At the PBEsol level, trigonal PbAu₂ZnGa in P3m1 shows a ΔHf of -0.07 eV per atom.

According to PBEsol, monoclinic Fe₂GaC in C2/m (remark: not the ground state; doubtful: it relaxed to a cell whose proportions differ from the given one's by over 8%) has a ΔHf of -0.10 eV per atom.